r2SCAN shifted to the HSE06 gap run on VO(SeO4) (C2/c, no. 15) finished: long-wavelength limit of the optical refractive index n_∞ = 2.07, electronic dielectric constant = 4.28, 589 nm refractive index = 2.15, birefringence Δn at long wavelengths = 0.475, birefringence at 589 nm = 0.567, direct absorption edge (α = 1 μm⁻¹) = 2.81 eV